DFT results

Within PET-OMAD-S (machine-learned potential), Ag$_9$Cu (C2/m) is found to have an enthalpy of formation of 0.03 eV atom⁻¹.
Within DFT-HSE06, YCo2Si2 (I4/mmm) (remark: doubtful: it includes the strain energy of another functional's geometry) is found to have an enthalpy of formation of -0.70 eV atom⁻¹.
Within SevenNet-0 (machine-learned potential), Sc4In2O (I4/mmm) (remark: doubtful: it relaxed to a cell whose proportions differ from the given one's by over 8%) is found to have an enthalpy of formation of -1.16 eV atom⁻¹.
Within TM, Sr2AlPbBi4 (Pmma) (remark: doubtful: it includes the strain energy of another functional's geometry) is found to have an enthalpy of formation of -0.40 eV atom⁻¹.
Cd$_5$PbS$_6$ (C2/m) was studied in DFT-r2SCAN, where its enthalpy of formation equals -0.73 eV atom⁻¹.
Within r2SCAN+D3(BJ), HfTiSnSe6 (Cm) is found to have an enthalpy of formation of -1.06 eV atom⁻¹.
Within DFT-r2SCAN, langasite-type La$_3$Ga$_5$SnO$_{14}$ is found to have an enthalpy of formation of -2.68 eV atom⁻¹.
Within r2SCAN+SOC, TaAu$_5$ (P-62m) (remark: doubtful: it includes the strain energy of another functional's geometry) is found to have an enthalpy of formation of -0.05 eV atom⁻¹.
Within DFT-r2SCAN, MnGe (P6/mmm) is found to have an enthalpy of formation of -0.11 eV atom⁻¹.
Ag$_3$Sn (Cmcm) was studied in r2SCAN+SOC (remark: doubtful: it includes the strain energy of another functional's geometry), where its enthalpy of formation equals 0.09 eV atom⁻¹. Experiment gives Ag3Sn (ε, Pmmn) a formation enthalpy of -16.7 kJ/mol, or -0.0433 eV/atom (298 K, nominal composition Ag0.744Sn0.256, tin solution calorimetry).
Ti$_3$Sb (Pm-3m) was studied in PET-OMAD-S (machine-learned potential), where its enthalpy of formation equals -0.40 eV atom⁻¹.
Ag3GeS4 (Pmn21) was studied in PET-MAD-S 1.6 (machine-learned potential), where its enthalpy of formation equals -0.25 eV atom⁻¹.
Co$_2$ZnAl$_3$ (P4/mmm) was studied in SevenNet-0 (machine-learned potential) (remark: doubtful: it relaxed to a cell whose proportions differ from the given one's by over 8%), where its enthalpy of formation equals -0.45 eV atom⁻¹.
ordered In$_{0.75}$Al$_{0.25}$Sb$_{0.25}$As$_{0.75}$ (Amm2) was studied in MS-PBEl, where its enthalpy of formation equals -0.24 eV atom⁻¹.
AlMoPtTiW₄ (No. 6) was studied in DFT-PBEsol, where its enthalpy of formation equals -0.16 eV atom⁻¹.
Within mBEEF, Zr$_2$Ni$_3$Ir (R-3m) is found to have an enthalpy of formation of -0.60 eV atom⁻¹.
Within SOGGA11, BaZn$_2$Al$_5$ (Immm) (remark: doubtful: it includes the strain energy of another functional's geometry) is found to have an enthalpy of formation of -0.20 eV atom⁻¹.
Cs$_2$NbI$_6$ (Fm-3m) was studied in DFT-PBEsol, where its enthalpy of formation equals -1.17 eV atom⁻¹.
CaSnO$_3$ (Cmcm) was studied in DFT-HSE06, where its enthalpy of formation equals -2.26 eV atom⁻¹.
Within DFT-HSE06, Y$_2$ZnIn (Fm-3m) (remark: doubtful: it includes the strain energy of another functional's geometry) is found to have an enthalpy of formation of -0.52 eV atom⁻¹.
SmNi₄Sn₂ (I4/mcm, No. 140) was studied in DFT-r2SCAN, where its enthalpy of formation equals -0.35 eV atom⁻¹.
Within DFT-r2SCAN, In$_6$GaP$_3$Sb$_4$ (Cm) is found to have an enthalpy of formation of -0.24 eV atom⁻¹.
Within BLYP, In$_3$Ga$_3$N$_5$As (Cm) (remark: doubtful: it includes the strain energy of another functional's geometry) is found to have an enthalpy of formation of 0.02 eV atom⁻¹.
HfO$_2$ (Pbcn) was studied in SevenNet-l3i5 (machine-learned potential), where its enthalpy of formation equals -3.54 eV atom⁻¹. Experimentally, HfO2 (phase not stated) has a formation enthalpy of -266 kcal/mol (298 K).